step in which adsorbed CH₃C(C)CCH₃ and adsorbed O react to give adsorbed CH₃C(C)CCH₂ and adsorbed OH on Ru(0001) by harmonic transition-state theory on RPBE//rev-vdW-DF2 -> log10 of the forward reaction rate per site in s⁻¹ at unit coverages and 200 °C -1.6, log10 of the forward reaction rate per site in s⁻¹ at unit coverages and 300 °C 0.9, log10 of the forward reaction rate per site in s⁻¹ at unit coverages and 400 °C 2.6, log10 of the reverse rate coefficient in s⁻¹ per surface site at 300 °C, for unit coverages of the reacting species 4.6